Simulation summary

1. o-hafnium oxide (Pca2$_1$), defect pair of a Ti substitutional on Hf and H at an interstitial site, charge -3, spin 1, about C1 symmetry, nucleus: Ti with 7 O at 2.18 to 2.41 Å, part of the defect and with the most spin: PBEsol on HSE06 geometries (remark: not checked against measurements; the electron may be partly the host's own; the sign means little, as η is near 1) ⁴⁷Ti quadrupolar coupling constant -25.0 MHz
2. rutile TiO2 (P42/mnm), Tc on Ti's site, charge +1, spin 1, about C2 symmetry, nucleus: Ti with 6 O at 1.91 to 2.07 Å, 3.63 Å from the atom with the most spin, mean of 2 alike: HSE06 hybrid DFT (remark: not checked against measurements) ⁴⁷Ti quadrupolar coupling constant -22.9 MHz, η$_Q$ 0.68
3. magnesium oxide, defect pair of a Ti substitutional on Mg and H at an interstitial site, charge -1, spin 1, about C3v symmetry, nucleus: Ti with 1 H at 1.69 Å and 6 O at 2.23 to 2.25 Å, part of the defect and with the most spin: r²SCAN on HSE06 geometries (remark: not checked against measurements) ⁴⁷Ti quadrupolar coupling constant -9.88 MHz
4. HfZrO4 (Pc), Ti on Hf's site next to Y on Hf's site, polar orthorhombic phase, Hf and Zr in alternate (001) planes, charge 0, spin 1/2, about C1 symmetry, nucleus: Ti with 7 O at 1.87 to 2.35 Å, part of the defect, 2.14 Å from the atom with the most spin: DD-PBE0 on HSE06 geometries (remark: not checked against measurements; a lower, rearranged state exists) ⁴⁷Ti quadrupolar coupling constant 35.5 MHz